r²SCAN+D4 run on CaO2 [C2/c], +2% uniaxial strain along [010] finished: lowest zone-centre optic mode frequency (negative when imaginary) = 173.1 cm⁻¹, average high-frequency dielectric constant = 3.205, isotropically averaged refractive index n(λ → ∞) = 1.790 [expt.: unstrained CaO2 (tetragonal, I4/mmm): refractive index = 1.895 (at 589 nm)]
MACE-MPA-0 (machine-learned potential) run on TaMo6 [R-3m], +2% biaxial strain in the (0001) plane finished: lowest zone-centre optic mode frequency (negative when imaginary) = 144.9 cm⁻¹
PBEsol run on monoclinic BaGa2Ni2 [C2/m] finished: lowest zone-centre optic mode frequency (negative when imaginary) = 32.05 cm⁻¹
PBEsol run on Ti2IrAl5 [C222] finished: lowest zone-centre optic mode frequency (negative when imaginary) = 96.76 cm⁻¹, electron-phonon coupling constant λ = 0.562, average distance an electron travels between collisions at 300 K = 3.603 nm
r2SCAN run on rhombohedral Ba3Lu4O9 [R3] finished: lowest zone-centre optic mode frequency (negative when imaginary) = 34.27 cm⁻¹, average high-frequency dielectric constant = 4.011, isotropically averaged refractive index n(λ → ∞) = 2.003, n_e − n_o = 0.035
PBEsol run on Mg2Zn3CdSe2Te4 [C2] finished: lowest zone-centre optic mode frequency (negative when imaginary) = 40.02 cm⁻¹
HSE06 run on tetragonal ordered Si0.25Ge0.75O2 [P-4], biaxial ε_∥ = +2.4%, (001) plane finished: lowest zone-centre optic mode frequency (negative when imaginary) = 33.84 cm⁻¹
PBEsol run on orthorhombic Al2Au2MgNiZr3 [Amm2] finished: lowest zone-centre optic mode frequency (negative when imaginary) = 82.98 cm⁻¹, electron-phonon coupling constant λ = 0.510, average distance an electron travels between collisions at 300 K = 2.636 nm